{"compound": "TaC", "space_group": "Fm-3m", "system": "Br_i migration, at the rate-limiting saddle point for three-dimensional migration, Br adjacent to 4 C and 4 Ta, while at equilibrium Br replaces one C and pushes it off its site", "method": "r²SCAN", "shortest Br-C distance [Å]": 2.00, "shortest Br-Ta distance [Å]": 2.32, "distance of Br from the nearest ideal C site [Å]": 1.47, "length of Br's hop [Å]": 1.50}